[r2SCAN] HfRu2PdIn2 (P4/mmm): atomic volume = 16.9 Å³/atom
[r2SCAN+rVV10 with HSE06 band edges] Fm-3m NaCl(100)/C2/m Y2Si2O7(110) interface: valence band offset E_v(NaCl) − E_v(Y2Si2O7) = -0.307 eV, conduction band offset E_c(NaCl) − E_c(Y2Si2O7) = -0.239 eV